compound & symmetry & system & theory & remark & ΔE$_{sub}$ [eV] \\
\hline
Al$_3$Ge$_2$NiY$_3$ & P31m & silicon on the germanium site, 1/6 substitution & AM05 & doubtful: it includes the strain energy of another functional's geometry & 0.10 \\
cubic perovskite BaMoO$_3$ & Pm-3m & cadmium on the molybdenum site, 1/8 substitution & r²SCAN+rVV10 & doubtful & 2.00 \\
A15 Ti3Ir & Pm-3n & Re substituting for Ir, 1 in 8 & optB88-vdW & doubtful: it includes the strain energy of another functional's geometry & 1.73 \\
Al$_2$Hf$_2$Ni$_3$Pd & P-4m2 & iron on the nickel site (site 2 of 3), 1/12 substitution & r2SCAN & - & 0.85 \\